DFT results

r2SCAN+rVV10//rev-vdW-DF2 gives solid Sn(C7H11N2)2 (C7H11N2 has SMILES CN(C)Cc1ccc[n-]1) (molecular solid crystallizing in P21/c, primitive cell containing 4 formula units) (remark: the same calculation in rev-vdW-DF2 missed its lab check on differences between like compounds; melting and decomposition are ignored) a decadic logarithm of the saturation pressure p_sat in Pa at 25 °C of -6.4, a decadic logarithm of the saturation pressure p_sat in Pa at 125 °C of -0.7, a decadic logarithm of the saturation pressure p_sat in Pa at 175 °C of 1.2, a decadic logarithm of the saturation pressure p_sat in Pa at 225 °C of 2.7 and an equilibrium sublimation temperature at p = 1 Torr of 477 K.
r2SCAN-D4//rev-vdW-DF2 gives Pb(C4H10NS)2(s) (C4H10NS = CN(C)CC[S-], SMILES) (P212121 molecular crystal, primitive cell of 4 formula units) (remark: the same calculation in rev-vdW-DF2 missed its lab check on differences between like compounds; melting and decomposition are ignored; this method overstates metal-organics' vapor pressures, on average over tenfold) a decadic logarithm of the saturation pressure p_sat in Pa at 25 °C of -3.8, a decadic logarithm of the saturation pressure p_sat in Pa at 125 °C of 1.3, a decadic logarithm of the saturation pressure p_sat in Pa at 175 °C of 2.9, a decadic logarithm of the saturation pressure p_sat in Pa at 225 °C of 4.3 and an equilibrium sublimation temperature at p = 1 Torr of 422 K.
r2SCAN+rVV10//rev-vdW-DF2 predicts that solid Ca(C9H10BN6)2 (C9H10BN6 has SMILES c1cnn([BH-](n2cccn2)n2cccn2)c1) (hypothetical molecular crystal, P21/c, primitive cell containing 4 f.u., structure prototype: the Sr analog) (remark: the same calculation in rev-vdW-DF2 missed its lab check on differences between like compounds; melting and decomposition are ignored) has a decadic logarithm of the saturation pressure p_sat in Pa at 25 °C of -8.8, a decadic logarithm of the saturation pressure p_sat in Pa at 125 °C of -1.7, a decadic logarithm of the saturation pressure p_sat in Pa at 175 °C of 0.6, a decadic logarithm of the saturation pressure p_sat in Pa at 225 °C of 2.5 and an equilibrium sublimation temperature at p = 1 Torr of 488 K.
r2SCAN+rVV10//rev-vdW-DF2 gives solid Fe(C5H4Me)2 (molecular solid crystallizing in P21/c, primitive cell containing 4 formula units) (remark: the same calculation in rev-vdW-DF2 missed its lab check on differences between like compounds; melting and decomposition are ignored) a decadic logarithm of the saturation pressure p_sat in Pa at 25 °C of -0.8, a decadic logarithm of the saturation pressure p_sat in Pa at 75 °C of 1.5, a decadic logarithm of the saturation pressure p_sat in Pa at 125 °C of 3.2 and an equilibrium sublimation temperature at p = 1 Torr of 364 K.